First-principles data

formula  symmetry  system  theory  remark  result
4H-SiC  P6_3mc, no. 186  pair made of Mg substituting for Si and B substituting for C, on the quasi-cubic site of C and the quasi-cubic site of Si, net spin 1 μB at charge -2 and 0 μB at charge -3  DFT-HSE06  the pair isn't bound at some charges; such values missed their lab check  Franck–Condon shift dFC in charge state -2, from the geometry of charge state -3 0.36 eV; dimensionless Huang–Rhys coupling constant S for the defect relaxing in charge state -2 from its charge -3 geometry 4.8; ħω_eff, charge state q = -2, along the -2/-3 configuration coordinate 67 meV; Franck–Condon shift dFC in charge state -3, from the geometry of charge state -2 0.35 eV; dimensionless Huang–Rhys coupling constant S for the defect relaxing in charge state -3 from its charge -2 geometry 4.7; ħω_eff, charge state q = -3, along the -2/-3 configuration coordinate 67 meV
zinc-blende InP  F-43m  interstitial In, net spin 0 μB at charge +3 and 1 μB at charge +2  DFT-r2SCAN  such values missed their lab check  Franck–Condon shift dFC in charge state +3, from the geometry of charge state +2 0.16 eV; dimensionless Huang–Rhys coupling constant S for the defect relaxing in charge state +3 from its charge +2 geometry 6.1; ħω_eff, charge state q = +3, along the +3/+2 configuration coordinate 25 meV; Franck–Condon shift dFC in charge state +2, from the geometry of charge state +3 0.15 eV; dimensionless Huang–Rhys coupling constant S for the defect relaxing in charge state +2 from its charge +3 geometry 5.6; ħω_eff, charge state q = +2, along the +3/+2 configuration coordinate 25 meV
2H-WSe2  P6_3/mmc, no. 194  W vacancy, net spin 3 μB at charge -1 and 2 μB at charge -2  DFT-HSE06  the spin is unsure; a lower electronic state was found; an unsure charge correction; such values missed their lab check  Franck–Condon shift dFC in charge state -1, from the geometry of charge state -2 0.14 eV; dimensionless Huang–Rhys coupling constant S for the defect relaxing in charge state -1 from its charge -2 geometry 12; ħω_eff, charge state q = -1, along the -1/-2 configuration coordinate 11 meV; Franck–Condon shift dFC in charge state -2, from the geometry of charge state -1 0.15 eV; dimensionless Huang–Rhys coupling constant S for the defect relaxing in charge state -2 from its charge -1 geometry 14; ħω_eff, charge state q = -2, along the -1/-2 configuration coordinate 11 meV
hexagonal La2O3  -  Ti substituting for La, net spin 1 μB at charge 0 and 0 μB at charge -1, in a metastable form at charge -1  DFT-r2SCAN  such values missed their lab check  Franck–Condon shift dFC in charge state 0, from the geometry of charge state -1 0.90 eV; dimensionless Huang–Rhys coupling constant S for the defect relaxing in charge state 0 from its charge -1 geometry 26; ħω_eff, charge state q = 0, along the 0/-1 configuration coordinate 29 meV; ħω_eff, charge state q = -1, along the 0/-1 configuration coordinate 24 meV
MgO  Fm-3m, no. 225  C substituting for O, net spin 1 μB at charge +3 and 2 μB at charge +2, in a metastable form at charge +3  DD-r2SCAN  it has rearranged away from the named sites; one charge is never the lowest (negative U); such values missed their lab check  Franck–Condon shift dFC in charge state +3, from the geometry of charge state +2 1.96 eV; Franck–Condon shift dFC in charge state +2, from the geometry of charge state +3 2.66 eV
θ-Al2O3  C2/m  interstitial H, net spin 0 μB at charge +1 and 1 μB at charge 0  HISS  one charge is never the lowest (negative U); from an extrapolated curve; such values missed their lab check  Franck–Condon shift dFC in charge state 0, from the geometry of charge state +1 3.17 eV; dimensionless Huang–Rhys coupling constant S for the defect relaxing in charge state 0 from its charge +1 geometry 40
diamond cubic Si  -  pair made of a Te substitutional and a S substitutional, net spin 1 μB at charge +1 and 0 μB at charge 0  DFT-r2SCAN  depends on the cell's size; such values missed their lab check  Franck–Condon shift dFC in charge state +1, from the geometry of charge state 0 0.01 eV; dimensionless Huang–Rhys coupling constant S for the defect relaxing in charge state +1 from its charge 0 geometry 0.47; ħω_eff, charge state q = +1, along the +1/0 configuration coordinate 19 meV; Franck–Condon shift dFC in charge state 0, from the geometry of charge state +1 0.01 eV; dimensionless Huang–Rhys coupling constant S for the defect relaxing in charge state 0 from its charge +1 geometry 0.46; ħω_eff, charge state q = 0, along the +1/0 configuration coordinate 19 meV
beta-Ga2O3  C2/m  Au on Ga's site, on the Ga site with 6 O neighbours at a mean 2.00 Å, net spin 0 μB at charge +2 and 1 μB at charge +1  DD-r2SCAN  such values missed their lab check  Franck–Condon shift dFC in charge state +2, from the geometry of charge state +1 1.37 eV; dimensionless Huang–Rhys coupling constant S for the defect relaxing in charge state +2 from its charge +1 geometry 25; ħω_eff, charge state q = +2, along the +2/+1 configuration coordinate 50 meV; Franck–Condon shift dFC in charge state +1, from the geometry of charge state +2 1.38 eV; dimensionless Huang–Rhys coupling constant S for the defect relaxing in charge state +1 from its charge +2 geometry 31; ħω_eff, charge state q = +1, along the +2/+1 configuration coordinate 40 meV